First-principles data

V_O + N near the interface of a-SiO$_{2}$ on a-InGaZnO$_{4}$, 1.3 Å into the amorphous InGaZnO4 from interface 1 by HSE06 hybrid DFT (remark: one site in one model) → net spin magnetic moment in charge state +2 1 μB, length of the shortest bond formed by the N atom, with O, charge state +2 1.344 Å, IAO atomic charge of N for the defect in charge state +2 -0.29 e, largest Hirshfeld-projected spin on any one atom, an N atom, charge state +2 0.67 μB